First-principles data

K substituting for W in amorphous WSi2 (averaged over sites) was studied in PBEsol on r²SCAN geometries (remark: not checked against measurements; a learned potential made the glass; some hops differ from the host atom's; only 1 site gave a value; sites were chosen for an easy hop of the host's atom), where its Q − Q_self for the vacancy hop, with W as the self-diffusing atom (barrier difference less binding) equals -3.53 eV.